Within G0W0@ωB97X-D3(BJ)//ωB97X-D3(BJ), gaseous InCl2(OPh) (name: dichloro(phenoxo)indium) (remark: not checked against measurements) is found to have a binding energy of occupied level 20 (counted from the highest, with levels of like energy grouped) of 26.0 eV, a binding energy of occupied level 21 (counted from the highest, with levels of like energy grouped) of 26.3 eV, a binding energy of occupied level 22 (counted from the highest, with levels of like energy grouped) of 26.5 eV, a binding energy of occupied level 23 (counted from the highest, with levels of like energy grouped) of 26.6 eV and a binding energy of occupied level 24 (counted from the highest, with levels of like energy grouped) of 31.2 eV. The reaction Si-C + CH3OH → Si-OCH3 + H-C of one molecule with one Si-C bond in SiBCN glass (H atomic fraction 8%, model stoichiometry Si28B24N54C8H10) (one typical bond, r = 1.9 Å, θ(Si–C–X) = 95°/115°/130°, nearest neighbors of attacked Si: 2 N and 2 C, of leaving C: 2 B and 2 Si) was studied in PBE0-D3(BJ) on r2SCAN+rVV10 geometries (remark: barely checked against measurements; the glass is a bond-switching model; other bonds change too; this glass's gap and easiest reactions may be those of defects; probably about 0.2 eV too low, to judge by coupled cluster on molecules; includes the molecule's move from another atom, where it may react more easily; the attacked bond doesn't fully break), where its activation barrier (from the molecule's lowest state beside the bond) equals 2.46 eV.